Calculated properties

| Crystal | System | Functional | Remark | Core-level Al 2p binding energy (from the Fermi level, calibrated to one measured line) [eV] |
|---|---|---|---|---|
| amorphous Al₂O₃ capacitor with Mo(110) electrodes and 6.2 excess O atoms per nm² | Al atom (bonded to 3 O at 1.72 to 1.77 Å and 1 C at 1.89 Å; bonded to the added C; 2.8 Å into the amorphous Al2O3 from the electrode's outer plane) at C on O's site (0.9 Å outside the electrode's outer plane) in a stack | LAK ΔSCF on r2SCAN geometries | atoms' shifts narrowly missed their lab check; one small model of the interface; the stack has a lower, rebuilt form; includes a wider rearrangement of the stack; atoms move off their sites; the oxide's binding energies are probably too high | 73.57 |
| a-Al₂O₃ between two TaN(001) contacts (4.8 extra O/nm²) | Al atom (bonded to 1 F at 1.71 Å and 3 O at 1.75 to 1.79 Å; bonded to the added F; 3.5 Å into the amorphous Al2O3 from the electrode's outer plane) at interstitial F (2.0 Å into the amorphous Al2O3 from the electrode's outer plane) in a stack | PBEsol ΔSCF on r2SCAN geometries | atoms' shifts narrowly missed their lab check; one small model of the interface; the stack has a lower, rebuilt form; the oxide's binding energies are probably too high | 75.95 |